F atom adsorbed on Ir(211) at a H precoverage of 5.5 nm⁻² (1.09 nm² of surface per periodic cell) was studied in rev-vdW-DF2, where its shortest F-Ir distance (adsorbate F, surface Ir) equals 2.13 angstrom.